Simulation summary

At the WC level, Hf$_4$CN$_3$ in C2/m, No. 12 shows a density of states within about 0.4 eV of the Fermi level of 0.261 states/eV per atom.
At the r²SCAN level, a fluorine substitutional on carbon ($\mathrm{F_{C}}$) in rocksalt HfC (3.7% F) shows a density of states within about 0.4 eV of the Fermi level of 0.150 states/eV per atom.
According to r²SCAN, a gold substitutional on rhodium ($\mathrm{Au_{Rh}}$) in VRh$_2$Ga in P4/mmm, No. 123 (1 in 16) has a density of states within about 0.4 eV of the Fermi level of 0.599 states/eV per atom.
According to HISS, TaW2Mo5 in I4/mmm has a density of states within about 0.4 eV of the Fermi level of 0.347 states/eV per atom.
According to DFT-LDA, fluorite-type AuIn$_2$ has a density of states within about 0.4 eV of the Fermi level of 0.316 states/eV per atom.
At the GGA-PBEsol level, a selenium substitutional on sulfur ($\mathrm{Se_{S}}$) (next to 4 Ni) in CoNi$_5$S$_8$ in F$\bar{4}$3m, No. 216 (6.25% Se) shows a density of states within about 0.4 eV of the Fermi level of 0.580 states/eV per atom.
At the HSE level, a neutral nitrogen interstitial ($\mathrm{N_{i}}$) in Ta$_3$WS$_7$Se in Cm, No. 8 (36-atom cell) shows a density of states within about 0.4 eV of the Fermi level of 0.354 states/eV per atom.
At the r²SCAN level, a calcium substitutional on magnesium ($\mathrm{Ca_{Mg}}$) (next to 1 Al, 4 Cu and 8 Mg) in Mg$_2$CuAl in P4mm, No. 99 (1 in 16) shows a density of states within about 0.4 eV of the Fermi level of 0.325 states/eV per atom.